Simulation summary

At the PBE level, the (001) facet of Pd (15.5 Å thick film) (remark: doubtful: it includes the strain energy of another functional's geometry) shows a γ_surf of 1.49 J/m2. Experimentally, Pd (fcc, Fm-3m) has a mean surface energy of 2.1 J/m².